Computed values

## NbLa₃Sb₅ (P6₃/mcm, No. 193)
r2SCAN+rVV10 results
wavelength (dip in reflectance): 480 nm
reflectance (dip in reflectance): 43 %

## Sc3Ru2Cu (Cmmm)
DFT (r2SCAN) results
wavelength (dip in reflectance): 440 nm
reflectance (dip in reflectance): 41 %

## BaCu4SnP2 (P4/mmm)
DFT (r2SCAN) results
wavelength (dip in reflectance): 450 nm
reflectance (dip in reflectance): 31 %

## ScCuAl (P-62m)
DFT (r2SCAN) results
wavelength (dip in reflectance): 570 nm
reflectance (dip in reflectance): 52 %

## In₁₁PtLa₃ (P4/mmm, No. 123)
DFT (r2SCAN) results
wavelength (dip in reflectance): 740 nm
reflectance (dip in reflectance): 67 %

## Ga₃PdSc₂ (Fmmm, No. 69)
DFT (r2SCAN) results
wavelength (dip in reflectance): 480 nm
reflectance (dip in reflectance): 45 %

## Cu₄Nd₃Ge₄ (Immm, No. 71)
DFT (r2SCAN) results
wavelength (dip in reflectance): 610 nm
reflectance (dip in reflectance): 44 %

## Ti2CoAg (P4/mmm)
DFT (r2SCAN) results
wavelength (dip in reflectance): 490 nm
reflectance (dip in reflectance): 45 %

## CaSi (Pnma, No. 62)
DFT (r2SCAN) results
wavelength (dip in reflectance): 450 nm
reflectance (dip in reflectance): 35 %

## Cu₂GeSe₃ (P31m, No. 157)
DFT (r2SCAN) results
wavelength (dip in reflectance): 620 nm
reflectance (dip in reflectance): 27 %

## InZnCaBa (F4̄3m, No. 216)
DFT (r2SCAN) results
wavelength (dip in reflectance): 720 nm
reflectance (dip in reflectance): 54 %

## Ga₂CuY₂Ge (P6̄m2, No. 187)
DFT (r2SCAN) results
wavelength (dip in reflectance): 390 nm
reflectance (dip in reflectance): 37 %

## Ga₂MnMg (P4/mmm, No. 123)
DFT (r2SCAN) results
wavelength (dip in reflectance): 440 nm
reflectance (dip in reflectance): 60 %

## Al₄Ta₂La (I4/mmm, No. 139)
DFT (r2SCAN) results
wavelength (dip in reflectance): 600 nm
reflectance (dip in reflectance): 48 %

## SnIn₃Pt₂Ca₂ (Cm, No. 8)
DFT (r2SCAN) results
wavelength (dip in reflectance): 520 nm
reflectance (dip in reflectance): 48 %

## SnAgLa (P6₃mc, No. 186)
DFT (r2SCAN) results
wavelength (dip in reflectance): 520 nm
reflectance (dip in reflectance): 49 %

## AcRuOsSi2 (I-4m2)
DFT (r2SCAN) results
wavelength (dip in reflectance): 400 nm
reflectance (dip in reflectance): 35 %

## PtPd₂Zr (Cmcm, No. 63)
DFT (r2SCAN) results
wavelength (dip in reflectance): 720 nm
reflectance (dip in reflectance): 50 %

## MoVC (P3m1, No. 156)
DFT (r2SCAN) results
wavelength (dip in reflectance): 580 nm
reflectance (dip in reflectance): 52 %

## InTi₄MgC₂ (P6̄m2, No. 187)
DFT (r2SCAN) results
wavelength (dip in reflectance): 440 nm
reflectance (dip in reflectance): 40 %

## ordered Ag₂Te₀.₅S₀.₅ (C2/c, No. 15)
DFT (r2SCAN) results
wavelength (dip in reflectance): 410 nm
reflectance (dip in reflectance): 30 %

## AlCuBa (P4/nmm, No. 129)
r2SCAN+rVV10 results
wavelength (dip in reflectance): 420 nm
reflectance (dip in reflectance): 45 %

## ZnIr₂Si (Fm3̄m, No. 225)
DFT (r2SCAN) results
wavelength (dip in reflectance): 460 nm
reflectance (dip in reflectance): 43 %

## InTlS (P2₁/m, No. 11)
r2SCAN+rVV10 results
wavelength (dip in reflectance): 470 nm
reflectance (dip in reflectance): 38 %